rev-vdW-DF2//r²SCAN+rVV10 predicts that Cl2 adsorbed on α-cristobalite SiO2(101) with 2.4 OSiMe3 and 2.4 OH per nm² (coverage 0.61 per nm², intact) (remark: not checked against measurements; distant slab atoms move, so it may depend on the cell's size; one of several forms of this termination; at best metastable, as a reacted form is lower in r2SCAN+rVV10) has an electronic adsorption energy ΔE_ads, exothermic negative of -0.35 eV.
r²SCAN+rVV10 predicts that HfCl4 adsorbate on a bare m-HfO2(-111) slab (intact molecule, surface coverage 0.76 nm^-2) (remark: not checked against measurements; partly dissociated, with a bond stretched by over 18%) has an electronic adsorption energy ΔE_ads, exothermic negative of -3.48 eV.
RPA@PBEsol//r²SCAN+rVV10 gives MoF6(ads) on surface-fluorinated α-phase Al2O3(0001) with 15.3 bridging F per 100 Å² (intact molecule, surface coverage 0.73 nm^-2) (remark: not checked against measurements) an electronic adsorption energy ΔE_ads, exothermic negative of -0.18 eV.
RPBE-D3//r²SCAN+rVV10 predicts that SiCl4 on Si(100)-(2×1) bearing an OH–H pair on every dimer in the same-side (non-alternating) arrangement along the row (intact molecule, surface coverage 0.85 nm^-2) (remark: not checked against measurements) has an electronic adsorption energy ΔE_ads, exothermic negative of -0.35 eV.
optB88-vdW//rev-vdW-DF2 gives atomic F adsorbed on Ru(0001) precovered with 9.8 O per nm² (1.02 nm² cell) (remark: the same calculation in rev-vdW-DF2 missed its lab check on clean surfaces) an adsorbate binding energy (negative = attractive) of -3.90 eV and a ΔΔE_ads vs. clean surface (positive = weaker binding) of 0.35 eV.